DFT results

We ran HSE06 hybrid DFT on a (1 0 0)-oriented surface of copper(II) hexafluorozirconate (CuZrF6) (#2) (terminated by a half-occupied layer of Cu, with F beneath, from the bulk band edges) and found that its valence band maximum below the vacuum level is 10.11 eV.
We ran r2SCAN meta-GGA on a (11-20)-oriented surface of BaGeSi3O9 (#188) (terminated by a half-occupied layer of Si2O6, with Si beneath) and found that its surface energy σ is 1.72 J m⁻².
We ran r2SCAN meta-GGA on a self-localized hole in argyrodite Cu8SiSe6 (#31) (remark: By its imaginary polar vibration the perfect crystal would distort at 0 K, and these numbers are for the undistorted form; no self-trapped carrier was found) and found that its EST is 0.00 eV.
We ran r²SCAN+rVV10 on LaHI2 (#160) and found that its monolayer EA is 3.25 eV, its monolayer thickness between outermost atomic centers is 4.36 Å, its single-layer strain on separation from the parent crystal is 0.0 %, its centre-to-centre layer separation in the crystal is 7.79 Å and its distance of closest approach between atoms of different layers is 4.20 Å.
When H at an interstitial site (H(i)) in AgGeSiP3 (#8) (in the growth that favours it most) is calculated with r²SCAN with HSE06 band edges (remark: further charges may be stable), the formation energy at the VBM for charge state +1 is 1.25 eV and the formation energy at the VBM for charge state -1 is 1.65 eV.
When the As–Sb antisite pair in Al2SbAs (#122) (charge: 0) is calculated with r²SCAN+rVV10, the close anti-site pair energy is 0.15 eV.
When a defect pair of interstitial N and an O-for-N substitution (N(i)–O(N)) in alpha-gallium(III) nitride is calculated with HSE06 hybrid DFT (remark: O_N–N_i(-2) has rearranged away from the named sites; shallow levels aren't counted), the most negative stable charge state is -2 e.
We ran r2SCAN meta-GGA on a (0 0 1)-oriented surface of PbAlO(BO3) (#62) (O-terminated, with Pb, B, 2 O, O and 2 Al beneath) and found that its occupied surface-state energy referenced to the valence band top is 1.37 eV and its isotropic part of the surface stress tensor (positive for tension) is -0.5 N/m.
When a Cl-for-S substitution (Cl(S)) in MgBe2S3 (#9) (site 4a at 0.35 0.4 0.09) is calculated with r²SCAN with HSE06 band edges (remark: further charges may be stable), the number of unpaired electrons in the +1 charge state is 0.00 and the number of unpaired electrons in the 0 charge state is 1.
We ran r2SCAN meta-GGA on a defect pair of the N vacancy and a Ti-for-Si substitution (V(N)–Ti(Si)) in beta-trisilicon tetranitride (#176) and found that its E(+3/+1) - E_VBM is -0.35 eV, its E(+1/0) - E_VBM is 1.32 eV, its E(0/-1) - E_VBM is 2.28 eV, its E(-1/-2) - E_VBM is 3.45 eV and its E(-2/-3) - E_VBM is 4.85 eV.
We ran r²SCAN with HSE06 band edges on Ag on the Cd site (Ag(Cd)) in AgCuCdSiSe4 (#82) (in the growth that favours it most) and found that its formation energy ΔEf with the Fermi level at the center of the bandgap is 0.18 eV.
When interstitial Li (Li(i)) in lithium metatantalate (LiTaO3) (#62) (in the growth that favours it most) is calculated with r²SCAN with HSE06 band edges, the formation energy at the VBM for charge state +1 is -2.66 eV and the formation energy at the VBM for charge state 0 is 1.57 eV.